First-principles data

With r²SCAN, we obtain for a neutral Cu vacancy (site 2 of 2) in TiCu3S4 in I-42m (32-atom cell) an average outward breathing displacement of the defect's nearest neighbours of 0.020 Å and a largest displacement magnitude among host-lattice atoms of 0.068 Å.
With GGA-PBEsol, we obtain for a neutral Ti vacancy (V_Ti) (next to 12 Fe and 4 Ti) in AlFe8Ti3 in R3m, no. 160 (simulation box of 36 atoms) (remark: doubtful) an average outward breathing displacement of the defect's nearest neighbours of -0.026 Å and a largest displacement magnitude among host-lattice atoms of 0.157 Å.
With r²SCAN, we obtain for a neutral N vacancy (V_N) (site 1 of 4) in ordered Sc0.25In0.25Al0.5N in Pmm2, no. 25 (simulation box of 32 atoms) an average outward breathing displacement of the defect's nearest neighbours of 0.052 Å and a largest displacement magnitude among host-lattice atoms of 0.199 Å.
Calculations on a neutral Al vacancy (V_Al) in Al3CuNiPt3 in R3, no. 146 (simulation box of 32 atoms) with r²SCAN yield an average outward breathing displacement of the defect's nearest neighbours of -0.039 Å and a largest displacement magnitude among host-lattice atoms of 0.160 Å.
Calculations on a neutral Ca vacancy (V_Ca) (site 3 of 3) in InCa5 in P4/mmm, no. 123 (simulation box of 24 atoms) with r²SCAN yield an average outward breathing displacement of the defect's nearest neighbours of -0.006 Å and a largest displacement magnitude among host-lattice atoms of 0.035 Å.
With r²SCAN, we obtain for a neutral Sb antisite on the As site (Sb_As) (site 1 of 2) in Ga6PAs2Sb3 in P3m1, no. 156 (simulation box of 36 atoms) an average outward breathing displacement of the defect's nearest neighbours of 0.134 Å and a largest displacement magnitude among host-lattice atoms of 0.153 Å.
Calculations on a neutral Fe vacancy (V_Fe) in Sn6Fe6Ti in P6/mmm, no. 191 (simulation box of 39 atoms) with r²SCAN (remark: not the ground state) yield an average outward breathing displacement of the defect's nearest neighbours of -0.028 Å and a largest displacement magnitude among host-lattice atoms of 0.122 Å.
With r²SCAN, we obtain for a neutral Sr-on-La antisite (site 3 of 3) in SrLa3Au4 in P4/mmm (32-atom cell) an average outward breathing displacement of the defect's nearest neighbours of 0.097 Å and a largest displacement magnitude among host-lattice atoms of 0.097 Å.
With r²SCAN, we obtain for a neutral Zn vacancy (V_Zn) in ZnCa2NSb in P4/mmm, no. 123 (simulation box of 30 atoms) an average outward breathing displacement of the defect's nearest neighbours of 0.335 Å and a largest displacement magnitude among host-lattice atoms of 0.335 Å.
With r²SCAN, we obtain for a neutral S vacancy in Ca2S in R-3m (24-atom cell) an average outward breathing displacement of the defect's nearest neighbours of -0.009 Å and a largest displacement magnitude among host-lattice atoms of 0.045 Å.
Calculations on a neutral Pt vacancy (V_Pt) in Pt2YGe in P6_3/mmc, no. 194 (simulation box of 32 atoms) with r²SCAN yield an average outward breathing displacement of the defect's nearest neighbours of -0.017 Å and a largest displacement magnitude among host-lattice atoms of 0.132 Å.
With r²SCAN, we obtain for a neutral As vacancy in Co3NiAs3S5 in R3 (24-atom cell) an average outward breathing displacement of the defect's nearest neighbours of -0.015 Å and a largest displacement magnitude among host-lattice atoms of 0.185 Å.
With r²SCAN, we obtain for a neutral Al antisite on the Ga site (Al_Ga) (site 4 of 5) in Al2Ga5P4Sb3 in Cm, no. 8 (simulation box of 42 atoms) an average outward breathing displacement of the defect's nearest neighbours of 0.009 Å and a largest displacement magnitude among host-lattice atoms of 0.024 Å.
Calculations on a neutral Cu vacancy in CuBSSe in I212121 (32-atom cell) with r²SCAN yield an average outward breathing displacement of the defect's nearest neighbours of -0.090 Å and a largest displacement magnitude among host-lattice atoms of 0.131 Å.
With r²SCAN, we obtain for a neutral Zr vacancy in ZrTa4C5 in I4/mmm (50-atom cell) an average outward breathing displacement of the defect's nearest neighbours of 0.023 Å and a largest displacement magnitude among host-lattice atoms of 0.100 Å.
With r²SCAN, we obtain for a neutral Sb-on-Ni antisite (next to 8 Ni and 4 Sb) in Ni6InSb in P4/mmm (32-atom cell) an average outward breathing displacement of the defect's nearest neighbours of 0.063 Å and a largest displacement magnitude among host-lattice atoms of 0.199 Å.
Calculations on a neutral Zn vacancy (V_Zn) (site 1 of 5) in Zn5Mg2S7 in R3m, no. 160 (simulation box of 42 atoms) with r²SCAN yield an average outward breathing displacement of the defect's nearest neighbours of 0.052 Å and a largest displacement magnitude among host-lattice atoms of 0.156 Å.
Calculations on a neutral Ni vacancy in NiAg2Cu4 in I4mm (35-atom cell) with r²SCAN yield an average outward breathing displacement of the defect's nearest neighbours of -0.189 Å and a largest displacement magnitude among host-lattice atoms of 0.203 Å.
Calculations on a neutral Sc vacancy (V_Sc) (15-fold site) in Zn7Pd2Sc3 in C2/m, no. 12 (simulation box of 36 atoms) with r²SCAN yield an average outward breathing displacement of the defect's nearest neighbours of -0.001 Å and a largest displacement magnitude among host-lattice atoms of 0.194 Å.
With r²SCAN, we obtain for a neutral Y vacancy (V_Y) (20-fold site) in Ni2Ir7Y3 in C2/m, no. 12 (simulation box of 36 atoms) an average outward breathing displacement of the defect's nearest neighbours of -0.028 Å and a largest displacement magnitude among host-lattice atoms of 0.166 Å.
Calculations on a neutral Mo-on-V antisite (site 1 of 2) in V2TiMoS8 in Pmm2 (24-atom cell) with r²SCAN+D3(BJ) yield an average outward breathing displacement of the defect's nearest neighbours of 0.039 Å and a largest displacement magnitude among host-lattice atoms of 0.053 Å.
Calculations on a neutral Mg antisite on the Pd site (Mg_Pd) in PdSc2Mg2 in I4/mmm, no. 139 (simulation box of 25 atoms) with r²SCAN yield an average outward breathing displacement of the defect's nearest neighbours of 0.119 Å and a largest displacement magnitude among host-lattice atoms of 0.205 Å.
Calculations on a neutral Al vacancy (V_Al) (next to 13 Cu and 1 Ru) in Al3Cu8Ru in P3m1, no. 156 (simulation box of 48 atoms) with r²SCAN yield an average outward breathing displacement of the defect's nearest neighbours of -0.057 Å and a largest displacement magnitude among host-lattice atoms of 0.272 Å.
Calculations on a neutral Ni vacancy (V_Ni) (site 2 of 5) in ZnNi14Nb in P4/mmm, no. 123 (simulation box of 32 atoms) with r²SCAN yield an average outward breathing displacement of the defect's nearest neighbours of -0.024 Å and a largest displacement magnitude among host-lattice atoms of 0.050 Å.
With GGA-PBEsol, we obtain for a neutral Fe antisite on the Pt site (Fe_Pt) in PtCo4Fe3 in I4/mmm, no. 139 (simulation box of 32 atoms) (remark: doubtful: the result may have an error that comes from the set-up or the analysis) an average outward breathing displacement of the defect's nearest neighbours of -0.037 Å.
Calculations on a neutral Cu vacancy (V_Cu) in CuK4RbO2Se in P4/mmm, no. 123 (simulation box of 36 atoms) with GGA-PBEsol yield an average outward breathing displacement of the defect's nearest neighbours of 0.167 Å and a largest displacement magnitude among host-lattice atoms of 0.167 Å.
With r²SCAN, we obtain for a neutral Mn vacancy (V_Mn) in AlAu2Mn in P4/mmm, no. 123 (simulation box of 32 atoms) (remark: not the ground state) an average outward breathing displacement of the defect's nearest neighbours of -0.055 Å and a largest displacement magnitude among host-lattice atoms of 0.067 Å.
With r²SCAN, we obtain for a neutral Ba vacancy (V_Ba) (site 2 of 2) in Ir2CaBa3O9 in P-3m1, no. 164 (simulation box of 30 atoms) (remark: doubtful) an average outward breathing displacement of the defect's nearest neighbours of 0.044 Å and a largest displacement magnitude among host-lattice atoms of 0.090 Å.
With r²SCAN, we obtain for a neutral Ti-on-Al antisite in TiAlN2 in I-42d (32-atom cell) an average outward breathing displacement of the defect's nearest neighbours of 0.122 Å and a largest displacement magnitude among host-lattice atoms of 0.125 Å.
With r²SCAN, we obtain for a neutral O vacancy (V_O) (next to 3 La and 1 Zr) in ZrLa2O5 in Cmcm, no. 63 (simulation box of 32 atoms) an average outward breathing displacement of the defect's nearest neighbours of 0.045 Å and a largest displacement magnitude among host-lattice atoms of 0.096 Å.
With r²SCAN, we obtain for a neutral Ga antisite on the Se site (Ga_Se) (site 1 of 2) in GaY6As2Se3 in C2/m, no. 12 (simulation box of 36 atoms) an average outward breathing displacement of the defect's nearest neighbours of -0.050 Å and a largest displacement magnitude among host-lattice atoms of 0.091 Å.
Calculations on a neutral As vacancy (V_As) (next to 1 B) in Al2BAs3 in Imm2, no. 44 (simulation box of 30 atoms) with r²SCAN (remark: doubtful: the result may have an error that comes from the set-up or the analysis) yield an average outward breathing displacement of the defect's nearest neighbours of 0.451 Å.